Calculated properties

rubidium manganese iodide (Rb₇Mn₂I₁₁) in C2/c was studied in r2SCAN+U+rVV10, where its bulk modulus equals 10 GPa.

Within r2SCAN+U+rVV10, CoSbF₆ in P1̄ is found to have a formation energy of -2.4 eV per atom.

Within r2SCAN, CaSc₂Ni intermetallic in Pmc2₁ is found to have a density of 3.15 g/cm³, an energy above competing phases of 19 meV/atom, a cohesive energy of 3.93 eV/atom and a states at Fermi level of 0.93 per eV per atom.

Ni2HfO4 in Cmcm was studied in r2SCAN+U, where its volume equals 10 Å³ per atom.

iron cobalt nitride (Fe₃CoN) in P4/mmm was studied in r2SCAN, where its net magnetic moment equals 2.0 μB per atom.

Within r2SCAN+rVV10, Y2TaPdS6 in P21/m is found to have a formation energy of -1.5 eV per atom.

The (203) surface plane of PbBiOF₃ in P4/nmm was studied in r2SCAN, where its surface energy equals 0.3 J/m².

W₄Sb₂Se₁₁ in P3 was studied in HSE06, where its theoretical least direct gap equals 1.88 eV and its theoretical band gap with spin-orbit coupling equals 1.47 eV.

Within r2SCAN, nickel palladium telluride (Ni₂Pd₇Te) in C2/m is found to have a volume of 15 Å³ per atom.

The (11-2) surface of SrTa2H6 in Cc was studied in r2SCAN, where its surface energy equals 1.1 J/m².

Within r2SCAN+U, copper magnesium oxide (CuMgO₂) in I4₁/amd is found to have a net magnetic moment of 0.0 μB per atom.

NaTi2Ge2NOF18 in P21 (start: r²SCAN) was studied in derived from DFT (r2SCAN), where its band gap of the r2SCAN run from which G0W0 starts equals 3.87 eV.

Within r2SCAN, lithium triborate (LiB₃O₅) in P2₁ is found to have a bulk modulus of 166 GPa.

Within G0W0 from r2SCAN+U, Li₂MgIn₂VO₆ in C2/m (start: r²SCAN+U) is found to have a splitting of the conduction edge between the spins by G0W0 from r2SCAN+U of 0.00 eV and a splitting of the valence edge between the spins by G0W0 from r2SCAN+U of 0.00 eV.

The (0001) surface plane of vanadium iron beryllium silicide (V₂Fe₄BeSi) in R3̄m (spin polarisation off) was studied in r2SCAN, where its surface energy equals 3.8 J/m².

Within r2SCAN, Ta₂MnCoRu₄ intermetallic in P4/mmm is found to have a largest atomic moment of 3.72 μB, a magnetisation of 0.69 T, a size of the spin polarisation at Fermi level of 48 % and a lead of parallel spins over the best other order of 13 meV per magnetic atom.

AlGe₃N₅ in C2/m was studied in r2SCAN, where its volume equals 13 Å³ per atom.

Within r2SCAN, CsNi₃Ag₅ intermetallic in P6/mmm is found to have a volume of 22 Å³ per atom.

Within r2SCAN+rVV10, Co₃Ga₂ intermetallic in I4/mmm is found to have a formation energy of -0.1 eV per atom.

BiAuO(SO4) in C2/m was studied in r2SCAN+rVV10, where its theoretical least direct gap equals 0.06 eV.

Within HSE06+D3, titanium osmium copper telluride (Ti₁₆OsCu₅Te₂) in P1 is found to have a density of 7.01 g/cm³ and an energy above competing phases of 51 meV/atom.

strontium gold sulfide (SrAu₄S₃) in Pnma was studied in r2SCAN, where its density equals 8.68 g/cm³, its energy above competing phases equals 37 meV/atom and its cohesive energy equals 3.71 eV/atom.

Within r2SCAN+rVV10, molybdenum triselenide (MoSe₃) in P6̄2m is found to have a density of 5.42 g/cm³, an energy above competing phases of 268 meV/atom, a cohesive energy of 3.82 eV/atom and a states at Fermi level of 0.36 per eV per atom.

Within r2SCAN+rVV10, HgBe4Se5 in Cc is found to have a formation energy of -0.8 eV per atom.

cobalt hafnium tin oxide (Co₂HfSnO₆) in Ibca was studied in r2SCAN+U+rVV10, where its density equals 7.31 g/cm³ and its energy above competing phases equals 43 meV/atom.

Mg₂Ti(CN₂)N₂ in P2/c was studied in r2SCAN+rVV10, where its theoretical least direct gap equals 1.53 eV.

cesium hexafluororhenate(IV) (Cs₂ReF₆) in P3̄m1 was studied in r2SCAN, where its net magnetic moment equals 0.0 μB per atom.

scandium aluminum molybdenum oxide (ScAl₂Mo₃O₉) in P3̄ was studied in r2SCAN+U, where its density equals 5.46 g/cm³ and its energy above competing phases equals 46 meV/atom.

TiAu₂ intermetallic in I4/mmm (spin polarisation off) was studied in r2SCAN, where its density equals 14.55 g/cm³, its cohesive energy equals 4.31 eV/atom and its states at Fermi level equals 0.708 per eV per atom.

strontium indium ruthenium oxide (Sr₃InRuO₆) in R3̄c was studied in r2SCAN, where its theoretical band gap equals 0.3 eV.

Within r2SCAN, indium tungsten nitride (InWN₃) in I2₁2₁2₁ is found to have a formation energy of -0.1 eV per atom.

Within r2SCAN+rVV10, AuSb4P5 in P21 is found to have a formation energy of 0.0 eV per atom.